[r2SCAN] a-InGaZnO (In:Ga:Zn = 10:1:1), In atom (bonded to 6 O; 2.63 Å from the defect) at interstitial H (charge -1; as a hydroxyl; nearest metals In at 2.6 Å, In at 2.6 Å, In at 2.7 Å, In at 2.8 Å and In at 3.1 Å) (remark: not checked against measurements; a learned potential made the glass; it may ionize in a larger cell; metals trap two of the electrons, and in HSE06 such forms are almost never as stable as charge +1; without the cell's charged background, about 0.2 eV higher per unit of positive charge; with the core hole its sign may differ): initial-state In 1s core-level binding energy shift relative to the In average in the defect-free film = 0.19 eV, In 1s binding energy shift without final-state effects, relative to the same atom in the absence of the defect = 0.14 eV